DFT results

Task: estimate the DFT-HSE06 result for Sr2RhPd3In4 in C222.
Answer: average DOS within approximately ±0.4 eV of the Fermi level 0.419 states/eV per atom

Q: What does N12 give for a neutral Ga-on-Au antisite (site 4 of 4) in MgAu8Ga2 in P-1 (33-atom cell)?
A: The average DOS within approximately ±0.4 eV of the Fermi level is 0.277 states/eV per atom.

Task: estimate the HSE12 result for ZnCo$_2$V$_2$ in P4/mbm, #127.
Answer: average DOS within approximately ±0.4 eV of the Fermi level 0.334 states/eV per atom

Task: estimate the DFT-r2SCAN result for the point defect $\mathrm{Cd_{Si}}$ in B20 NiSi in P2$_1$3, #198 (1 in every 16 substituted).
Answer: average DOS within approximately ±0.4 eV of the Fermi level 0.301 states/eV per atom